DFT results

Compound & Symmetry & System & Theory & Remark & net spin within the atom's Voronoi cell [electrons] \\
\hline
hafnium silicate & I41/amd, No. 141 & vacancy–titanium complex (Vac(Hf)–Ti(Hf)), charge -1, spin 1/2, about C1 symmetry, nucleus: Ti with 7 O at 1.81 to 2.15 Å, part of the defect, 4.0 Å from the atom with the most spin & DD-PBE0 on HSE06 geometries & this charge is never the stable one & 0.000 \\